Computed values

Calculations on orthorhombic Al1 Dy2 Ni2 in #71 with r2SCAN yield a reflectance (λ = 450 nm) of 54 %, a reflectance (λ = 550 nm) of 55 %, a reflectance (λ = 633 nm) of 55 % and a reflectance (λ = 650 nm) of 56 %.